trigonal tungsten molybdenum vanadium telluride WMo₂VTe₈ (space group No. 156), Vac_Te[0] defect (site 2 of 8), 36-atom simulation cell, with respect to the elemental phases by rVV10 => formation enthalpy 1.93 eV
(1 1 0)-oriented tetragonal Pd₄SiP surface (space group No. 141), 6.0 Å thick layer by PBEsol => E_surf 1.17 J/m^2